DFT results

HSE06 on r²SCAN geometries predicts that an O atom (bonded to 2 In and 1 Ga; to 1 In and 1 Ga without the defect; 3.53 Å from the defect) at interstitial H (charge +1; as a hydroxyl; nearest metals Zn at 2.4 Å, In at 2.6 Å, In at 2.7 Å, Zn at 2.9 Å and Zn at 3.0 Å) in a-InGaZnO₄ (cooling rate 3 K/ps) (remark: such values missed their lab check; a learned potential made the glass) has a quadrupole coupling C_Q of ¹⁷O of -4.71 MHz.